Simulation summary

HISS+SOC predicts that the (11-20) surface of VWTaC3 [P3m1] (7.6 Å film) (remark: doubtful: it includes the strain energy of another functional's geometry) has a surface energy per unit area of 2.94 J/m2. BLYP predicts that the (100) intermetallic Ni<sub>3</sub>Fe surface [P4/nmm, no. 129] (film 6.1 angstroms in thickness) (remark: doubtful: it includes the strain energy of another functional's geometry) has a surface energy per unit area of 1.95 J/m2. TM gives the (110) surface of zirconium molybdenum oxide ZrMoO<sub>4</sub> [I4<sub>1</sub>/amd, no. 141] (film 3.5 angstroms in thickness) (remark: doubtful: it includes the strain energy of another functional's geometry) a surface energy per unit area of 1.24 J/m2. PET-OMat-S (machine-learned potential) predicts that the (010) PbSnSSe surface [Cm, no. 8] (film 4.2 angstroms in thickness) has a surface energy per unit area of 0.18 J/m2. hybrid DFT (HSE06) predicts that the (110) intermetallic Fe<sub>2</sub>Pt<sub>4</sub>Ni<sub>3</sub> surface [C2/m, no. 12] (film 10.2 angstroms in thickness) (remark: doubtful: it includes the strain energy of another functional's geometry) has a surface energy per unit area of 1.97 J/m2. mBEEF gives the (10-10) surface of rhodium palladium arsenide RhPdAs [P-62m, no. 189] (film 5.6 angstroms in thickness) (remark: doubtful: it includes the strain energy of another functional's geometry) a surface energy per unit area of 1.37 J/m2. SG4 gives the (100) surface of LaO2 [Immm] (11.1 Å film) (remark: doubtful: it includes the strain energy of another functional's geometry) a surface energy per unit area of 1.09 J/m2. r2SCAN+SOC predicts that the (10-10) surface of titanium copper telluride Ti<sub>6</sub>CuTe<sub>2</sub> [P-62m, no. 189] (film 18.3 angstroms in thickness) (remark: doubtful: it includes the strain energy of another functional's geometry) has a surface energy per unit area of 1.42 J/m2. DFT (r2SCAN) gives the (100) surface of lanthanum platinum germanide LaPt<sub>2</sub>Ge [Pnma, no. 62] (film 7.6 angstroms in thickness) a surface energy per unit area of 1.36 J/m2. DFT (r2SCAN) predicts that the (110) ordered PbSe<sub>0.5</sub>Te<sub>0.5</sub> surface [P2/m, no. 10] (film 7.7 angstroms in thickness) has a surface energy per unit area of 0.35 J/m2. DFT-PBEsol predicts that the (11-20) surface of sodium rhodium selenide NaRhSe<sub>2</sub> [R-3m, no. 166] (film 3.8 angstroms in thickness) has a surface energy per unit area of 0.69 J/m2. DFT-PBEsol gives the (11-20) FeCN<sub>2</sub> surface [P6<sub>3</sub>/mmc, no. 194] (film 6.1 angstroms in thickness) (remark: not the ground state) a surface energy per unit area of 0.49 J/m2. DFT (LDA) gives the (10-10) surface of yttrium nickel gallium silicide Y<sub>3</sub>NiGa<sub>3</sub>Si<sub>2</sub> [P-62m, no. 189] (film 5.9 angstroms in thickness) (remark: doubtful: it includes the strain energy of another functional's geometry) a surface energy per unit area of 1.40 J/m2. DFT-PBEsol gives the (100) surface of LaIr2Al2 [P4/nmm] (10.7 Å film) a surface energy per unit area of 1.69 J/m2. PET-OMat-S (machine-learned potential) predicts that the (11-20) surface of yttrium copper phosphide YCuP [P-6m2, no. 187] (film 7.8 angstroms in thickness) has a surface energy per unit area of 1.43 J/m2. DFT-PBEsol gives the (110) surface of Ta2Ru3IrAl2 [P4mm] (10.8 Å film) a surface energy per unit area of 2.29 J/m2.